LaScAl2O6 [R32], at 7.5 GPa | DFT-PBEsol | volume 9.8 Å^3/atom
LaYS3 [P3m1], +0.5% [11-20] uniaxial strain | DFT-PBEsol | volume 24.0 Å^3/atom
In6P5As [P3m1] | GFN1-xTB (tight binding) | volume 26.8 Å^3/atom
AgCuF4 [P21/c] | PET-OMat-S+D3(BJ) (machine-learned potential) | volume 13.0 Å^3/atom
Nb5MoC3B3 [P3m1], pressurized to 5 GPa | DFT-PBE | volume 11.3 Å^3/atom
Fe2Ta [P63/mmc] | DFT-PBE | volume 12.9 Å^3/atom
Hf3Si3N8 [C2] | MACE-MPA-0+D3(BJ) (machine-learned potential) | volume 11.5 Å^3/atom
W3ReFe8 [P3m1] | DFT-PBE (remark: doubtful) | volume 12.1 Å^3/atom